First-principles data

La₂YSnN in P4/mmm, no. 123 was studied in r²SCAN+rVV10, where its Sn 5s electron count per atom (filled states) equals 1.3, its centroid of the occupied Sn 5s PDOS (E_F = 0) equals -7.47 eV, its Sn 5p electron count per atom (filled states) equals 2.9, its centroid of the occupied Sn 5p PDOS (E_F = 0) equals -2.22 eV, its N 2p electron count per atom (filled states) equals 3.9 and its centroid of the occupied N 2p PDOS (E_F = 0) equals -3.49 eV.
Within r²SCAN, LaAgGa in Pmma, no. 51 is found to have an imaginary dielectric function ε_2 (interband only) at 0.5 eV of 47, an imaginary dielectric function ε_2 (interband only) at 0.75 eV of 33, an imaginary dielectric function ε_2 (interband only) at 1 eV of 23, an imaginary dielectric function ε_2 (interband only) at 1.25 eV of 22, an imaginary dielectric function ε_2 (interband only) at 1.5 eV of 19 and an imaginary dielectric function ε_2 (interband only) at 2 eV of 15.
Within r²SCAN, Ag₃MnBr₂F₆ in C2/m, no. 12 is found to have an average manganese spin moment with its induced spin polarisation included of 2.23 Bohr magnetons.
Zr₆NiBi₂ in P6̄2m, no. 189 was studied in r²SCAN, where its density of electronic states at ε_F equals 0.72 per eV per atom.
Within r²SCAN+rVV10, CoTaTe₅ in Cmcm, no. 63 is found to have a density of electronic states at ε_F of 0.40 per eV per atom.
Ba4PbZr3O12 in Im-3m was studied in r²SCAN, where its Ba 5p electron count per atom (filled states) equals 5.9, its centre of gravity of the occupied Ba 5p states with respect to the top of the valence band equals -10.64 eV, its Pb 6s electron count per atom (filled states) equals 0.8, its centre of gravity of the occupied Pb 6s states with respect to the top of the valence band equals -6.97 eV, its Pb 6p electron count per atom (filled states) equals 0.9 and its centre of gravity of the occupied Pb 6p states with respect to the top of the valence band equals -3.52 eV.
Within r²SCAN, Ba₂Zn₄GaAl₃ in P4̄m2, no. 115 is found to have a B_0 of 52 GPa.
Within r²SCAN+U, CuCoCrO₄ in P4₁22, no. 91 is found to have a calculated band gap of 0.21 eV.
Within r²SCAN+U, RbVOF₃ in Pbam, no. 55 is found to have a magnitude of C_Q(V) of 5.12 MHz, a V NQR frequency ν_NQR (highest line) of 1.09 MHz, an EFG V_zz (O) of -2.34 ×10²¹ V/m², an asymmetry parameter of the electric field gradient at O of 0.57, a magnitude of C_Q(O) of 1.45 MHz and an O NQR frequency ν_NQR (highest line) of 0.412 MHz.
CaY₂Mg₂ in Cmcm, no. 63 was studied in r²SCAN, where its stiffness coefficient c11 equals 50.9 GPa, its stiffness coefficient c12 equals 34.4 GPa, its stiffness coefficient c13 equals 23.0 GPa, its stiffness coefficient c22 equals 71.5 GPa, its stiffness coefficient c23 equals 3.7 GPa and its stiffness coefficient c33 equals 74.8 GPa.
Within r²SCAN, MgAu₆Zn₅ in Cmmm, no. 65 is found to have an intensity reflection coefficient at 450 nm of 77 %, an intensity reflection coefficient at 550 nm of 70 %, an intensity reflection coefficient at 633 nm of 69 % and an intensity reflection coefficient at 650 nm of 71 %.
Hf₃Ir₂Sn₃ in P6̄2m, no. 189 was studied in r²SCAN, where its DOS(E_F) (with SOC) equals 0.49 per eV per atom.